Simulation summary

optB86b-vdW run on a parallel bilayer of GaSe-type AlS on PtS2 sliding from AbC AbbA to AbC BccB stacking, sites lettered from the bottom, anions in capitals, strained to a common lattice (remark: not checked against measurements; this method probably binds layers somewhat too strongly) finished: interlayer binding energy (in AbC AbbA stacking) = 20.76 meV/Å², sliding energy barrier per cell from AbC AbbA stacking = 18.00 meV per unit cell, activation energy for interlayer sliding per unit area from AbC AbbA stacking = 1.646 meV Å⁻², per-cell sliding energy barrier out of AbC BccB stacking = 12.54 meV per unit cell
r²SCAN+rVV10 run on bilayer of PtSSe (Se-Pt-S from the bottom) on GaS sliding from AbbA BaC to AbbA CbA stacking, site order bottom to top, uppercase = anion, coherently strained layers (remark: not checked against measurements) finished: interlayer binding energy (in AbbA BaC stacking) = 16.23 meV/Å², sliding barrier out of AbbA BaC stacking = 16.06 meV per unit cell, sliding barrier per area (out of AbbA BaC stacking) = 1.438 meV/Å², ΔE_slide from AbbA CbA stacking = 10.57 meV per unit cell
optB86b-vdW run on PtSSe over HfS2 (S, Pt and Se planes from the bottom up) under AbC AcB-to-AbC BaC sliding, site order bottom to top, uppercase = anion, coherently strained layers (remark: not checked against measurements; sensitive to the choice of valence shells) finished: interlayer binding energy in AbC AcB stacking = 21.76 meV Å⁻², interlayer sliding barrier, starting from the AbC AcB stacking = 19.48 meV per unit cell, ΔEb/A for sliding out of AbC AcB stacking = 1.717 meV Å⁻², interlayer sliding barrier, starting from the AbC BaC stacking = 11.94 meV per unit cell, peak sliding shear stress from the AbC AcB stacking configuration = 378 MPa
optB86b-vdW run on a 5-layer stack of MoS2 in AbA BcB CaC AbA BcB stacking, sites lettered from the bottom, anions in capitals (remark: not checked against measurements; this method probably binds layers somewhat too strongly) finished: layer-layer binding energy per vdW interface = 25.23 meV Å⁻²
rev-vdW-DF2 run on a bilayer of SnSSe (S-Sn-Se from the bottom) on HfSe2 sliding from AbC AbC to AbC BcA stacking, sites lettered from the bottom, anions in capitals, strained to a common lattice (remark: not checked against measurements; sensitive to the choice of valence shells) finished: Eb in AbC AbC stacking = 18.93 meV Å⁻², sliding barrier out of AbC AbC stacking = 31.28 meV per unit cell, area-normalised sliding barrier from the AbC AbC stacking = 2.574 meV Å⁻², barrier to interlayer sliding from the AbC BcA stacking order = 6.97 meV per unit cell, peak shear stress τ_max, sliding from the AbC AbC stacking = 500 MPa
DFT-LDA run on a parallel bilayer of CdCl2 on GaSe sliding from AbbA BcA to AbbA CaB stacking, sites lettered from the bottom, anions in capitals, strained to a common lattice (remark: not checked against measurements; the LDA lacks long-range dispersion) finished: interlayer binding energy (in AbbA CaB stacking) = 7.77 meV/Å²
r²SCAN+rVV10 run on bilayer of GaSe-type Ga2SSe (Se-Ga-Ga-S from the bottom) on GaS sliding from AbbA BaaB to AbbA CbbC stacking, site order bottom to top, uppercase = anion, coherently strained layers (remark: not checked against measurements) finished: interlayer binding energy (in AbbA BaaB stacking) = 15.26 meV/Å², interlayer sliding barrier for sliding away from AbbA BaaB stacking = 14.16 meV per unit cell, sliding barrier per area (out of AbbA BaaB stacking) = 1.249 meV/Å², energy barrier for interlayer sliding away from AbbA CbbC stacking = 10.20 meV per unit cell
DFT-LDA run on 6-layer stack of BN in Ab Bc Ca Bc Ca Bc stacking, bottom-up stacking notation, uppercase anions (remark: not checked against measurements; the LDA lacks long-range dispersion) finished: layer-layer binding energy per vdW interface = 10.29 meV Å⁻²
r²SCAN+rVV10 run on bilayer of GaSe-type GaInS2 (S-Ga-In-S from the bottom) on HfSe2 sliding from AbC AccA to AbC BaaB stacking, site order bottom to top, uppercase = anion, coherently strained layers (remark: not checked against measurements) finished: interlayer binding energy (in AbC AccA stacking) = 16.12 meV/Å², interlayer sliding barrier for sliding away from AbC AccA stacking = 19.57 meV per unit cell, areal sliding barrier from AbC AccA stacking = 1.626 meV Å⁻², sliding barrier height leaving AbC BaaB stacking = 9.37 meV per unit cell
rev-vdW-DF2 run on bilayer of H-WSeTe (Se-W-Te from the bottom) on H-WSeTe (Te-W-Se from the bottom) sliding from AbA BaB to AbA CbC stacking, bottom-up stacking notation, uppercase anions (remark: not checked against measurements; sensitive to the choice of valence shells) finished: AbA BaB interlayer binding energy = 22.63 meV Å⁻², activation barrier Ea for lateral sliding from the AbA BaB stacking order = 23.96 meV per unit cell, sliding energy barrier per unit area from AbA BaB stacking = 2.374 meV Å⁻², interlayer sliding barrier starting from AbA CbC stacking = 9.46 meV per unit cell, peak interfacial shear stress for layers sliding out of the AbA BaB configuration = 513 MPa
optB86b-vdW run on a bilayer of HfSSe (Se-Hf-S from the bottom) on SnS2 sliding from AbC AbC to AbC BcA stacking, sites lettered from the bottom, anions in capitals, strained to a common lattice (remark: not checked against measurements; sensitive to the choice of valence shells) finished: Eb in AbC AbC stacking = 21.46 meV Å⁻², sliding barrier out of AbC AbC stacking = 25.21 meV per unit cell, area-normalised sliding barrier from the AbC AbC stacking = 2.162 meV Å⁻², barrier to interlayer sliding from the AbC BcA stacking order = 8.76 meV per unit cell, peak shear stress τ_max, sliding from the AbC AbC stacking = 452 MPa
optB86b-vdW run on parallel bilayer of CdI2-type ZnI2 sliding from AbC AbC to AbC BcA stacking, bottom-up stacking notation, uppercase anions (remark: not checked against measurements; sensitive to the choice of valence shells) finished: Eb in AbC AbC stacking = 16.85 meV Å⁻², sliding barrier out of AbC AbC stacking = 17.81 meV per unit cell, area-normalised sliding barrier from the AbC AbC stacking = 1.266 meV Å⁻², barrier to interlayer sliding from the AbC BcA stacking order = 12.13 meV per unit cell, peak shear stress τ_max, sliding from the AbC AbC stacking = 247 MPa
optB86b-vdW run on heterostructure of monolayer SnSe2 on polar monolayer CuInP2Se6, cells: √3×√3 on 1×1, rotation: 30°, strained to fit: polar layer, its dipole: toward SnSe2, its contact side: with Cu (remark: not checked against measurements; sensitive to the choice of valence shells) finished: binding energy between the layers = 21.33 meV Å⁻², interlayer distance between facing atomic planes = 3.040 Å
optB86b-vdW run on antiparallel MgCl2/SnS2 heterobilayer (MgCl2 on top) sliding from AbC AcB to AbC BaC stacking, site order bottom to top, uppercase = anion, coherently strained layers (remark: not checked against measurements; this method probably binds layers somewhat too strongly) finished: interlayer binding energy in AbC AcB stacking = 16.90 meV Å⁻², interlayer sliding barrier, starting from the AbC AcB stacking = 11.74 meV per unit cell, ΔEb/A for sliding out of AbC AcB stacking = 1.016 meV Å⁻², interlayer sliding barrier, starting from the AbC BaC stacking = 11.40 meV per unit cell
r²SCAN+rVV10 run on antiparallel bilayer of GaSe-type GaTe sliding from AbbA BaaB to AbbA CbbC stacking, bottom-up stacking notation, uppercase anions (remark: not checked against measurements) finished: interlayer binding energy (in AbbA BaaB stacking) = 14.51 meV/Å², interlayer sliding barrier for sliding away from AbbA BaaB stacking = 18.30 meV per unit cell, sliding barrier per area (out of AbbA BaaB stacking) = 1.280 meV/Å², energy barrier for interlayer sliding away from AbbA CbbC stacking = 16.88 meV per unit cell
optB86b-vdW run on WS2 with 4 layers stacked AbA, CaC, AbA, BaB from the bottom up, bottom-up stacking notation, uppercase anions (remark: not checked against measurements; this method probably binds layers somewhat too strongly) finished: layer-layer binding energy per vdW interface = 25.16 meV Å⁻²